DFT results

Crystal  Space group  System  Functional  Remark  Result
Bi2Sb2Se3STe2  Pm  +2.25% shear strain between [100] and [010]  PBE+D3(BJ)  -  average nearest-neighbor distance 2.842 Å; minimum distance from Se to its nearest neighbors 2.798 Å; longest Se bond length in the first coordination shell 2.886 Å
BaSrTi2O6  Cm  +1.5% [100]/[010] shear strain  r2SCAN  -  average nearest-neighbor distance 2.069 Å; minimum distance from O to its nearest neighbors 1.878 Å; longest O bond length in the first coordination shell 2.122 Å
BaSrGa8  C2/m  uniaxially strained by +2% along [100], zero transverse strain  PBE  -  average nearest-neighbor distance 2.824 Å; minimum distance from Ba to its nearest neighbors 3.517 Å; longest Ba bond length in the first coordination shell 3.641 Å
Au2BiGaO4  P-3m1  lattice fixed to that of Ag2BiGaO4  r2SCAN  -  average nearest-neighbor distance 2.102 Å; average Au-site bond length (2 nearest neighbors) 2.068 Å
AlB2N3  Imm2  +1.5% [010]/[001] shear strain  PBE  -  average nearest-neighbor distance 1.620 Å; minimum distance from B to its nearest neighbors 1.570 Å; longest B bond length in the first coordination shell 1.645 Å
GeSb2Te4  -  sheet, +1% biaxial strain in its plane  PBE  -  average nearest-neighbor distance 2.992 Å; vertical distance between the top and bottom atoms 11.03 Å; minimum distance from Ge to its nearest neighbors 2.844 Å; longest Ge bond length in the first coordination shell 2.844 Å
Pd4PbSi  Pmmn  lattice fixed to that of Pd4GeSi  PBE  -  average nearest-neighbor distance 2.413 Å; average Pb-site bond length (11 nearest neighbors) 2.811 Å
ScTaO4  P-1  uniaxially strained by +1.5% along [100], zero transverse strain  PBEsol  -  average nearest-neighbor distance 1.990 Å; minimum distance from Sc to its nearest neighbors 2.081 Å; longest Sc bond length in the first coordination shell 2.241 Å
SnSi7C8  P3m1  under biaxial strain of +2.4% in the (0001) plane, other dimensions fixed  r2SCAN  -  average nearest-neighbor distance 1.907 Å; minimum distance from C to its nearest neighbors 1.851 Å; longest C bond length in the first coordination shell 2.065 Å
PtSi  Pnma  lattice fixed to that of NiSi  PBEsol  -  average nearest-neighbor distance 2.309 Å; average Pt-site bond length (10 nearest neighbors) 2.473 Å
SnW3Se6Te2  -  sheet  PBEsol  -  average nearest-neighbor distance 2.572 Å; vertical distance between the top and bottom atoms 3.651 Å; cell length a 6.786 Å; b-axis length 12.37 Å; average Sn-site bond length (6 nearest neighbors) 2.789 Å
2H-CuInO2  P6_3/mmc  +1.2% [11-20]/[0001] shear strain  PBE  -  average nearest-neighbor distance 1.937 Å; minimum distance from In to its nearest neighbors 2.212 Å; longest In bond length in the first coordination shell 2.214 Å
HfW2N3  P2/m  lattice fixed to that of HfNb2N3  r2SCAN  -  average nearest-neighbor distance 2.155 Å; average W-site bond length (6 nearest neighbors) 2.220 Å
Li2NiTiS4  P2/m  +2% uniaxial strain along [001], other dimensions held  PBEsol  -  average nearest-neighbor distance 2.373 Å; minimum distance from Li to its nearest neighbors 2.494 Å; longest Li bond length in the first coordination shell 2.971 Å
LaAgHf2O6  P4/mmm  on the lattice of LaAgTi2O6  PBE  -  average nearest-neighbor distance 2.104 Å; average Hf-site bond length (6 nearest neighbors) 1.974 Å
CdCl2  -  sheet, +2% uniaxial strain in its plane, at right angles to a shortest lattice vector  PBEsol  -  average nearest-neighbor distance 2.618 Å; vertical distance between the top and bottom atoms 2.841 Å; minimum distance from Cl to its nearest neighbors 2.618 Å; longest Cl bond length in the first coordination shell 2.649 Å; transverse in-plane strain ε_trans -0.646 %
TiMoSe2S2  P-6m2  lattice fixed to that of WMoSe2S2  PBE+D3(BJ)  -  average nearest-neighbor distance 2.464 Å; average Ti-site bond length (6 nearest neighbors) 2.515 Å
Cd2ClBr3  -  2D sheet  PBE  -  average nearest-neighbor distance 2.757 Å; vertical distance between the top and bottom atoms 3.322 Å; cell length a 4.020 Å; b-axis length 13.88 Å; average Cd-site bond length (6 nearest neighbors) 2.781 Å
InS  -  2D sheet, uniaxially strained in-plane by +1.6%, normal to a shortest lattice vector  PBEsol  -  average nearest-neighbor distance 2.520 Å; vertical distance between the top and bottom atoms 5.133 Å; minimum distance from S to its nearest neighbors 2.520 Å; longest S bond length in the first coordination shell 2.528 Å; transverse in-plane strain ε_trans -0.444 %
HfPtS4  P2/m  uniaxially strained by +2% along [100], zero transverse strain  PBE+D3(BJ)  -  average nearest-neighbor distance 2.443 Å; minimum distance from Pt to its nearest neighbors 2.417 Å; longest Pt bond length in the first coordination shell 2.439 Å
AlPb2NbO6  I4mm  Amm2 ordering, 100% unlike pairs  PBE  doubtful  average nearest-neighbor distance 2.112 Å
Li2Pb2Mg2O5  P-3m1  lattice fixed to that of Li2Ba2Mg2O5  PBE  -  average nearest-neighbor distance 2.294 Å; average Pb-site bond length (6 nearest neighbors) 2.636 Å
Li2Ga2SSe3  P3m1  on the lattice of In2Ga2SSe3  PBE+D3(BJ)  -  average nearest-neighbor distance 2.492 Å; average Li-site bond length (4 nearest neighbors) 2.438 Å
InGa4AlN6  Cm  under biaxial strain of +2% in the (010) plane, other dimensions fixed  PBEsol  -  average nearest-neighbor distance 1.967 Å; minimum distance from Ga to its nearest neighbors 1.948 Å; longest Ga bond length in the first coordination shell 2.042 Å